Calculated properties

With DFT-PBEsol, we obtain for FePtPdNi (Pmmm, No. 47) a largest Pd–ligand distance in the first coordination shell of 2.686 Å.
With PET-OMat-S (machine-learned potential), we obtain for GeC5 (P3m1, No. 156) (+2.4% isotropic strain within the (0001) plane) a strain-induced change in total energy of 15.89 meV/atom and a mean biaxial stress (tension positive) of 12.56 GPa.
Calculations on W2N (ditungsten nitride) (P-31m, No. 162) (keeping the Nb2N lattice) with DFT-PBE yield a calculated band gap of 0.0 eV.
With DFT-PBE, we obtain for PtMn3 (Pm-3m) a net magnetization of 0.5 Bohr magnetons per atom.